First-principles data

Calculations on rhombohedral SbAs4P3 (space group No. 160) with SCAN (remark: doubtful: it includes the strain energy of another functional's geometry) yield an AsP–SbAs mixing energy (R3m endmembers as reference) of 54.85 meV atom⁻¹.